According to r2SCAN+rVV10, N-doped tetragonal (P42/nmc) HfO₂ with N on 6.25% of anion sites and charge-compensating O vacancies on 3.12% of O sites (unstrained Hf₃₂O₅₈N₄ supercell) (remark: the tetragonal cell is distorted, and is tetragonal only on average) has an effective number of nearest neighbors of Hf of 6.7, a mean bond distance of Hf to its bonded neighbours of 2.142 Å, an effective number of nearest neighbors of O of 3.5, a mean bond distance of O to its bonded neighbours of 2.142 Å, an effective number of nearest neighbors of N of 3.9 and a mean bond distance of N to its bonded neighbours of 2.166 Å.
According to transition-state theory on HSE06-D3(BJ)//r2SCAN+rVV10, tricarbonyl(2,3-dimethylbutadiene)ruthenium adsorbed on a full inhibitor layer of acetic acid (bound by AcOH + NH2* → C2H3O2* + NH3; 4.3 per nm²), less one molecule per cell, on a-Si₃N₄ with 4.3 NH₂/nm² and 4.3 NH/nm² (1.16 nm² supercell) (remark: not checked against measurements; one patch of a glass that a learned potential made; the slab has a lower form; with estimated vibrations) has an Arrhenius activation energy of molecular desorption at 250 °C of 0.71 eV, a log10 of the rate constant for non-dissociative desorption in s⁻¹ at 150 °C of 10.0, a log10 of the rate constant for non-dissociative desorption in s⁻¹ at 250 °C of 11.6 and a log10 of the rate constant for non-dissociative desorption in s⁻¹ at 350 °C of 12.7.
According to ωB97M-V/C-PCM//B3LYP-D4, the aqueous cleavage of the B-O bond of [B(OH)3-OH]⁻ by H2O2 (keeping its O-O bond) (1 M etchant, +3 explicit H2O, dissociative route) (remark: this method missed its lab check) has a maximum Gibbs energy rise from the reactants or any minimum to a later transition state at 25 °C of 45.2 kJ/mol and a base-10 logarithm of the per-bond Eyring rate in s⁻¹ at 25 °C and an etchant concentration of 1 mol L⁻¹ of 4.9.
According to GGA-PBEsol, a single Mo adatom on Cu(111) with Sn in a quarter of its top layer (remark: the same calculation in r2SCAN+rVV10 missed its lab check on metal adatoms; functionals disagree on its spin; the added element's arrangement is assumed) has an adatom binding energy relative to the free atom (negative = bound) of -3.330 eV.
According to r2SCAN+rVV10//rev-vdW-DF2, the Ir(CH₃C(CH₂)CH₃)F₅ surface species on the Al/Ir-terminated (110) facet of IrAl (remark: the same calculation in rev-vdW-DF2 missed its lab check) has a formation energy referenced to solid Ir and gas-phase CH₄, HF and H₂ of 3.21 eV.
According to r²SCAN, a Ru-on-Ga substitution (RuGa) in hexagonal gallium mononitride (total magnetic moment 0 μB for q = +1 and 1 μB for q = 0) (remark: such energies were too low in their lab check) has a vertical photoionization energy for electron emission from charge state 0 of 0.97 eV and a vertical emission energy for radiative capture of a hole by the defect in charge state 0 of 1.39 eV.
According to HSE, an O vacancy in amorphous In-Ga-Zn oxide (In:Ga:Zn = 3:2:1) (Fermi level at the conduction band minimum, against ½O2) (remark: a learned potential made the glass; not checked against measurements) has a σ(E_f) at the most stable site across samples, q = +2 of 0.24 eV and a σ(E_f) at the most stable site across samples, q = 0 of 0.37 eV.
According to r2SCAN+rVV10 on rescaled r2SCAN geometries, N trapped at a vacancy in Pt (Fm-3m) (N next to 4 Pt) (remark: not checked against measurements; run without spin, though r2SCAN would give the crystal moments; a site further from the vacancy may bind it more) has a binding energy Eb between the vacancy and the N interstitial (zero-point vibrations omitted, positive if binding is favourable) of 0.11 eV and a N–vacancy binding energy (relative to interstitial N, positive for attraction, with r2SCAN ZPE correction) of 0.12 eV.